Within DFT-PBEsol, trigonal BeGeAs$_2$ (space group P3m1, trigonal) is found to have a formation energy of -0.10 eV per atom. Within DFT-PBEsol, a neutral aluminum vacancy (VAl) (site 3 of 5) in trigonal ordered W$_{0.5}$Mo$_{0.5}$Al$_5$ (space group P312, trigonal) (simulation box of 36 atoms) is found to have a mean outward shift of the defect site's first shell of neighbours of -0.024 Å and a largest shift of a host atom of 0.137 Å. Al substituting for Cd in Ni2CdO4 (space group I41/a) (1 in 4) was studied in DFT-PBEsol, where its density of states within about 0.4 eV of the Fermi level equals 0.430 states/eV per atom, its spin polarisation near the Fermi level equals 75.02 %, its net spin moment of the cell equals 8.948 μB and its largest spin moment on one atom equals 0.866 μB. Within SevenNet-0 (machine-learned potential), trigonal Sn$_2$Si$_3$GeC$_4$ (space group P3m1, trigonal) is found to have a volume of 14.5 Å³ per atom.